Within r2SCAN with semicore states, an In atom (bonded to 5 O at 2.04 to 2.27 Å) in non-crystalline In-Ga oxide of metal composition In:Ga = 1:1 (melt-quench model no. 5, without defects) (remark: such values missed their lab check, which had only other elements; a learned potential made the glass; the sign means little, as η is near 1) is found to have a quadrupole coupling C_Q of ¹¹⁵In of -106 MHz.
A Si atom (in C4H11NSi; bonded to H and N, and to O and Ru of the surface) of reacted SiH3(NEt2) (split into C4H11NSi (on O and Ru) and 2 × H (on Ru)) on (0001) face of ruthenium with 25% of its hcp hollows filled by oxygen in a 2×2 superstructure (at a coverage of 0.99/nm²) was studied in r2SCAN ΔSCF on r2SCAN+rVV10 geometries (remark: not checked against measurements; other products may be lower), where its core-level Si 2p3/2 binding-energy shift (relative to Si bonded to 3 H and N in gaseous SiH3(NEt2), after adding the adsorbate-free surface's work function) equals -1.17 eV, its initial-state part of the Si 2p3/2 shift (relative to Si bonded to 3 H and N in gaseous SiH3(NEt2), after adding the adsorbate-free surface's work function) equals 1.60 eV and its final-state (screening) part of the Si 2p3/2 shift (relative to Si bonded to 3 H and N in gaseous SiH3(NEt2), after adding the adsorbate-free surface's work function) equals -2.77 eV.
Within RPBE-D3//r2SCAN+rVV10, H$_{2}$ adsorbed on Si(111) with monolayer CH$_{3}$ termination of the top Si atoms (undissociated, 0.87 molecules/nm²) (remark: not checked against measurements) is found to have an adsorption energy (negative if bound) of -0.05 eV.
A Ga atom (bonded to 4 O; 2.86 Å from the defect) at an O vacancy holding one H (charge -1; as H on metal; the missing O was bonded to 1 Ga and 2 Zn; nearest metals Zn at 1.5 Å, Ga at 1.6 Å, Zn at 1.9 Å, Ga at 3.2 Å and Zn at 3.2 Å) in non-crystalline Ga-Zn oxide of metal composition Ga:Zn = 1:2 was studied in DFT (r2SCAN) (remark: such values missed their lab check; a learned potential made the glass; metals trap two of the electrons, and in HSE06 such forms are almost never as stable as charge +1), where its quadrupole coupling C_Q of ⁷¹Ga equals 7.9 MHz and its field-gradient asymmetry η equals 0.72.
The band of the wag of NH2 bonded to Hf (mixed with the torsion of NH2 bonded to Hf; the lower in wavenumber of 2 such; one mode per cell) at the reacting site after the step N-Hf(NH2)(NMe2)2* + NH3 → N-Hf(NH2)2(NMe2)* + HNMe2 (earlier: Hf(NMe2)4 binds at N-H and loses NMe2 as HNMe2, then NH3 replaces the grafted group's NMe2 with NH2, releasing HNMe2) on β-Si$_{3}$N$_{4}$(0001) with NH$_{2}$ and NH coverages of 6.0 and 6.0 nm⁻² (computational cell 1.5 nm² in area) was studied in r2SCAN+rVV10 (remark: such values missed their lab check in r2SCAN+rVV10; the product may have lower forms; less sure, as it couples to atoms that were held), where its harmonic wavenumber equals 370 cm-1.
Within r2SCAN on HSE06 geometries, Co at the Ti position in rutile titanium dioxide (charge -2, spin 3/2, about D2h symmetry, nucleus: O with 2 Ti at 1.86 to 1.87 Å and 1 Co at 2.08 Å, 2.08 Å from the atom with the most spin, mean of 4 alike) (remark: in a test radical the isotropic part was over 25% off the all-electron value) is found to have an isotropic ¹⁷O hyperfine coupling a of -13.3 MHz and an axial ¹⁷O hyperfine coupling b (A∥ = a + 2b) of -2.44 MHz.
The ligand transfer F* + Al(C2H5)3 → C2H5* + AlF(C2H5)2, which hands C2H5 to a top Ga atom (originally bonded to 5 F) on fivefold-coordinated site on GaF$_{3}$(01$\bar{1}$2) (periodic surface cell, 2.01 nm² in area) was studied in rev-vdW-DF2//r2SCAN+rVV10 (remark: r2SCAN+rVV10 missed its lab check on barriers; a lower path may exist), where its activation barrier (from the adsorbed state) equals 0.51 eV, its transition-state energy (relative to the separated reactants) equals -2.01 eV and its reverse barrier (from the adsorbed products) equals 0.55 eV.
The band of the O-H stretch of OH bonded to Ga (one mode per cell) at the reacting site before the step O-H* + HfCl4 → O-HfCl3* + HCl on amorphous InGaZnO$_{4}$ with a surface OH density of 6.9 nm⁻² (computational cell 1.2 nm² in area) was studied in DFT (PBEsol) (remark: one small patch, and a learned potential made the glass), where its mean length of the stretching bonds equals 0.971 Å.